Computed values

Q: What does r2SCAN+rVV10 give for PtC₁₀N₂H₈Cl₄ [P1̄, #2]?
A: The hole effective mass at 7° from [011̄] is 28 mₑ.

Task: estimate the r2SCAN+rVV10 result for C₁₃H₁₃N₃O₅ [P1̄, #2].
Answer: hole effective mass at 7° from [111̄] 4.8 mₑ and hole eff. mass (23° from bc-plane normal) 6.3 mₑ

Q: What does r2SCAN+rVV10 give for B1 Ga1 H6 [C2/c, #15]?
A: The hole effective mass at 13° from [101] is 1.1 mₑ, the hole effective mass at 9° from [101̄] is 1.8 mₑ and the hole effective mass along b is 1.9 mₑ.

Q: What does r2SCAN+rVV10 give for Ca2BrCl3 [R-3m]?
A: The m_h* (ab plane) is 2.5 mₑ and the hole eff. mass (c direction) is 0.78 mₑ.